| compound | space group | case | method | r2SCAN phonon-limited temperature coefficient of resistivity α at 300 K with any correction for spin-orbit coupling [% per K] |
|---|---|---|---|---|
| orthorhombic Bi2InPd8 | Immm | - | Ziman's formula (on r²SCAN's electron-phonon coupling, with PBEsol's spin-orbit correction) | 0.344 |
| rhombohedral Ru5Sc4Ta | R-3m | spin-orbit: if heavy | Ziman's formula (on r²SCAN's electron-phonon coupling, with PBEsol's spin-orbit correction) | 0.371 |
| trigonal C2Hf3N | P-3m1 | - | Ziman's formula (on r²SCAN's electron-phonon coupling, with PBEsol's spin-orbit correction) | 0.480 |